1. ReMoS2Se2 (P3m1): DFT (LDA) lowest zone-center optical phonon frequency (negative if imaginary) 32.96 1/cm
2. Ba₂Sb₂O₅ (P2₁/c, No. 14): SevenNet-l3i5 (machine-learned potential) lowest zone-center optical phonon frequency (negative if imaginary) 44.30 1/cm
3. WS2, sheet, +1.5% biaxial strain in its plane: DFT (PBEsol) lowest zone-center optical phonon frequency (negative if imaginary) 291.1 1/cm
4. RbInZr2O6 (I-42m), at 6 GPa: MACE-MPA-0+D3(BJ) (machine-learned potential) lowest zone-center optical phonon frequency (negative if imaginary) -143.5 1/cm
5. Co2NiSi6 (P-3m1), -2.4% biaxial strain in the (0001) plane: GFN1-xTB (tight binding) lowest zone-center optical phonon frequency (negative if imaginary) 63.11 1/cm
6. Ba₂ZrSnO₆ (P4/mmm, No. 123): rigid-ion Morse (force field) lowest zone-center optical phonon frequency (negative if imaginary) 97.14 1/cm
7. Sn₂CGe (P4̄m2, No. 115): DFT (r2SCAN) lowest zone-center optical phonon frequency (negative if imaginary) 77.44 1/cm
8. Cs₂Sc₂SO₃ (R3̄m, No. 166): SevenNet-0 (machine-learned potential) lowest zone-center optical phonon frequency (negative if imaginary) -137.8 1/cm
9. BiSbI₆, two-dimensional crystal: DFT (PBE) lowest zone-center optical phonon frequency (negative if imaginary) 26.35 1/cm
10. SiGe (I-4m2), -0.8% biaxial strain in the (001) plane: GFN1-xTB (tight binding) lowest zone-center optical phonon frequency (negative if imaginary) 71.69 1/cm
11. TiTaMoAl (F4̄3m, No. 216): PET-OMat-S (machine-learned potential) lowest zone-center optical phonon frequency (negative if imaginary) 143.5 1/cm
12. ZrTaN2 (P-6m2): DFT (LDA) lowest zone-center optical phonon frequency (negative if imaginary) 149.3 1/cm
13. Al₄Sb₃N (P4̄3m, No. 215), lattice fixed to that of Ga₄Sb₃N: DFT (PBEsol) lowest zone-center optical phonon frequency (negative if imaginary) 59.59 1/cm
14. Al4As3P (P-43m): MACE-MPA-0 (machine-learned potential) lowest zone-center optical phonon frequency (negative if imaginary) 104.7 1/cm
15. CoAuCuIn (F4̄3m, No. 216): PET-OMat-S (machine-learned potential) lowest zone-center optical phonon frequency (negative if imaginary) 121.0 1/cm
16. hcp Fe (P63/mmc): DFT (r2SCAN) (remark: doubtful) lowest zone-center optical phonon frequency (negative if imaginary) 240.9 1/cm
17. InGa₅P₆ (P3m1, No. 156): GFN1-xTB (tight binding) lowest zone-center optical phonon frequency (negative if imaginary) 39.70 1/cm
18. LiCaGa (P6̄m2, No. 187): DFT (r2SCAN) lowest zone-center optical phonon frequency (negative if imaginary) 48.69 1/cm
19. NaTiS2 (R-3m): DFT (PBEsol) lowest zone-center optical phonon frequency (negative if imaginary) 151.9 1/cm
20. titanium monoaluminide (P6̄m2, No. 187), at 12 GPa: DFT (PBEsol) lowest zone-center optical phonon frequency (negative if imaginary) 197.9 1/cm
21. Sr₂ZrTiO₆ (Fm3̄m, No. 225): DFT (LDA) lowest zone-center optical phonon frequency (negative if imaginary) -156.1 1/cm, one-third of the trace of the high-frequency dielectric tensor 5.338, isotropically averaged refractive index n(λ → ∞) 2.311, Δn (ne − no) 0.000
22. Cd₂Zn₂S₃Se (P3m1, No. 156), (0001) in-plane biaxial strain of +1%: DFT (PBEsol) lowest zone-center optical phonon frequency (negative if imaginary) 21.23 1/cm
23. Al2NP (P3m1), +1% biaxial strain in the (0001) plane: PET-OMat-S (machine-learned potential) lowest zone-center optical phonon frequency (negative if imaginary) 146.4 1/cm
24. LiPSe₂ (P4/mmm, No. 123): WC lowest zone-center optical phonon frequency (negative if imaginary) -334.4 1/cm
25. HfPtS₄ (P2/m, No. 10): SevenNet-0+D3(BJ) (machine-learned potential) lowest zone-center optical phonon frequency (negative if imaginary) 42.46 1/cm
26. rock-salt TiN (Fm-3m), -2% uniaxial strain along [001]: SevenNet-l3i5 (machine-learned potential) lowest zone-center optical phonon frequency (negative if imaginary) 476.6 1/cm
27. BSbO₄ (P3₁21, No. 152): DFT (PBE) lowest zone-center optical phonon frequency (negative if imaginary) 54.12 1/cm, one-third of the trace of the high-frequency dielectric tensor 3.866, isotropically averaged refractive index n(λ → ∞) 1.966, Δn (ne − no) 0.059
28. TiW₃C₂N₂ (P3m1, No. 156): PET-OMAD-S (machine-learned potential) lowest zone-center optical phonon frequency (negative if imaginary) 90.01 1/cm
29. O3-NaRhO₂ (R3̄m, No. 166), (0001) in-plane biaxial strain of -1.5%: DFT (PBEsol) lowest zone-center optical phonon frequency (negative if imaginary) 179.2 1/cm, one-third of the trace of the high-frequency dielectric tensor 6.589, isotropically averaged refractive index n(λ → ∞) 2.567
30. GaAlAsSb (P3m1, No. 156), (0001) in-plane biaxial strain of -0.8%: DFT (PBE) lowest zone-center optical phonon frequency (negative if imaginary) 49.71 1/cm
31. RbClF₂ (R3̄m, No. 166): PET-MAD-S 1.6 (machine-learned potential) lowest zone-center optical phonon frequency (negative if imaginary) 95.31 1/cm
32. GaAl₂B₂As₅ (Imm2, No. 44), ε_[100] = -3%, uniaxial: MACE-MPA-0+D3(BJ) (machine-learned potential) lowest zone-center optical phonon frequency (negative if imaginary) 61.74 1/cm